free-standing brookite TiO2 nanosheet with (001) faces and 6 cation layers, Miller indices referred to a 9.2 × 5.4 × 5.1 Å cell, NH substituted for O, 2 per 50 Å² surface cell on each side by r²SCAN+rVV10 (remark: not checked against measurements; these methods wrongly put other TiO2 phases below rutile) => energy relative to the bulk rutile (P42/mnm) phase and free NH3 and H2O at 0 K 500.9 meV per cation, bulk transformation energy from rutile (P42/mnm) to the polymorph from which the slab was cut -15.8 meV per cation